Calculated properties

Sr<sub>3</sub>Cr(BO<sub>3</sub>)<sub>3</sub> (space group R-3, no. 148) by r2SCAN+U → highest phonon frequency 1351 cm-1, highest longitudinal phonon frequency at gamma 1333 cm-1, mean phonon frequency 486 cm-1, Debye temperature of the mean phonon frequency 932 K, widest phonon gap 247 cm-1, zero point energy 90.4 meV/atom
In<sub>2</sub>BP<sub>3</sub>O<sub>12</sub> (space group P6<sub>3</sub>/m, no. 176) by DFT-r2SCAN → highest phonon frequency 1447 cm-1, highest longitudinal phonon frequency at gamma 1447 cm-1, mean phonon frequency 532 cm-1, Debye temperature of the mean phonon frequency 1021 K, widest phonon gap 209 cm-1, zero point energy 99.0 meV/atom